Simulation summary

| compound | space group | system | method | remark | result |
|---|---|---|---|---|---|
| BN (boron nitride) | P-6m2 | ε_[1-100] = +2%, uniaxial | HLE16 | doubtful | hole conductivity effective mass (directional harmonic mean) 1.968 m₀ |
| CNNaO | R-3 | - | r2SCAN+D3(BJ) | doubtful | hole conductivity effective mass (directional harmonic mean) 8.619 m₀ |
| C6H12O6Re2S2 | P-1 | - | rVV10 | doubtful | hole conductivity effective mass (directional harmonic mean) 4.020 m₀ |
| Mo3Se8W | P-6m2 | -3% isotropic strain within the (0001) plane | MGGAC | - | hole conductivity effective mass (directional harmonic mean) 0.769 m₀ |
| MnCN2 (manganese(II) carbodiimide) | P-6m2 | - | DFT (PBEsol) | doubtful: the gap is so narrow that the bands may be inverted | hole conductivity effective mass (directional harmonic mean) 0.838 m₀ |
| SnBr2I2 | C2/c | - | DFT-LDA | - | hole conductivity effective mass (directional harmonic mean) 1.988 m₀ |
| C14H12N2O4 | P-1 | +1.6% (001) biaxial strain, out-of-plane dimension fixed | rVV10 | - | hole conductivity effective mass (directional harmonic mean) 3.713 m₀; elastic strain energy 0.797 meV atom⁻¹; average in-plane normal stress (+ tensile, − compressive) 0.833 GPa |
| GeO7SnY2 | Cm | - | r2SCAN meta-GGA | doubtful | hole conductivity effective mass (directional harmonic mean) 3.407 m₀ |
| Cd2Cl12KRbRh2 | C2 | - | r2SCAN meta-GGA | doubtful | hole conductivity effective mass (directional harmonic mean) 3.510 m₀ |
| C2H6S2 | P212121 | - | rVV10 | - | hole conductivity effective mass (directional harmonic mean) 4.028 m₀ |
| InSe6TlZn3 | R3 | - | vdW-DF2 | - | hole conductivity effective mass (directional harmonic mean) 0.225 m₀ |
| K2SrMnV2O8 | P-3m1 | - | r2SCAN meta-GGA | doubtful | hole conductivity effective mass (directional harmonic mean) 7.537 m₀ |